{"compound": "Na2TiNi2S4 (sodium titanium nickel sulfide)", "space_group": "C2/m", "method": "PBEsol", "unit-cell parameter a [Å]": 12.96, "b-axis lattice constant [Å]": 3.484, "c-axis lattice parameter [Å]": 6.897, "crystal density [g/cc]": 3.838, "nearest-neighbor distance averaged over all atoms [Å]": 2.368, "conventional unit cell angle β [degrees]": 109.4}
{"compound": "intermetallic Cu5In", "space_group": "P-62m", "method": "HSE06", "N(E) within ~0.4 eV of EF [states/eV per atom]": 0.234}